DFT results

Calculations on AgBr<sub>5</sub>ClCs<sub>2</sub>Pb (I4mm, no. 107) with SevenNet-0 (machine-learned potential) (remark: doubtful: the cells may differ in a second way, such as a distortion that only some of them made, so their differences needn't come from the stated change) yield an energy of mixing from Cs2AgPbCl6 and Cs2AgPbBr6 in the I4/m structure of 1.511 meV/atom.
Calculations on AgBr<sub>3</sub>Cl<sub>3</sub>Cs<sub>2</sub>Pb (Fmm2, no. 42) with LDA (remark: doubtful: the cell and its end members may not have kept one structure) yield an energy of mixing from Cs2AgPbCl6 and Cs2AgPbBr6 in the I4/m structure of 5.237 meV/atom.